With PBE+D3(BJ), we obtain for TaPBr (P-3m1) a V/N of 19 Å3/atom.
Calculations on a two-dimensional crystal of Ge2PtS3Se3 (strained +2% along both in-plane axes) with DFT-PBE yield a theoretical band gap of 0.7 eV.
Calculations on Ge4Si3 (R3m) with DFT-PBE yield a V/N of 22 Å3/atom.
With LDA+U+SOC, we obtain for Ba2ZrTiO6 (Fm-3m) (+1.6% (110) biaxial strain) a V/N of 13 Å3/atom.